Calculated properties

compound & space group & functional & formation energy [eV per atom] \\
\hline
Ir$_2$Ta$_2$Zn & No. 127 & r2SCAN meta-GGA & -0.4 \\